LDA run on lanthanum lutetium oxide (LaLuO3) in P3m1 finished: mean electron mass = 1.09 electron masses